r2SCAN+rVV10 gives CoCp(CO)2 adsorbed on bare MgO(100) (non-dissociative adsorption, θ = 0.71 nm⁻²) a shortest O-Mg bond length between adsorbate and surface of 2.46 angstrom.